First-principles data

ωB97X-D3(BJ) run on gaseous TaF3(NH2)⁻, singlet, anion of: amidotrifluorotantalum finished: Hirshfeld charge on Ta = 0.18 e, algebraically smallest Hirshfeld charge of an individual fluorine atom = -0.33 e, highest net charge on an individual fluorine atom from Hirshfeld population analysis = -0.30 e, Hirshfeld fragment charge of the amide (NH2) ligand = -0.25 e
ωB97X-D3(BJ) run on gaseous Ta(OEt)4⁺, singlet, cation of: tetraethoxotantalum finished: Hirshfeld charge on Ta = 1.00 e, Hirshfeld charge on each ethoxo ligand = 0.00 e
ωB97X-D3(BJ) run on gaseous Ta(O)H(OiPr)2, name: hydridodiisopropoxooxotantalum finished: Hirshfeld charge on Ta = 0.76 e, Hirshfeld charge q of the O atom bonded only to the central Ta = -0.42 e, Hirshfeld charge q of the H atom bonded only to the central Ta = -0.14 e, Hirshfeld charge on each isopropoxo ligand = -0.10 e
ωB97X-D3(BJ) run on gaseous Ta(NMe2)4⁺, singlet, cation of: tetrakis(dimethylamido)tantalum finished: Hirshfeld charge on Ta = 0.78 e, charge per NMe2 ligand (Hirshfeld) = 0.06 e